Stillinger-Weber (force field) gives SeTeZn2 in P3m1, #156 a VRH shear modulus G of 30.07 GPa, a Young's modulus (Voigt–Reuss–Hill average) of 79.41 GPa, an elastic tensor component C11 of 131.7 GPa, an elastic tensor component C12 of 62.43 GPa, an elastic tensor component C13 of 45.44 GPa and an elastic tensor component C33 of 102.7 GPa.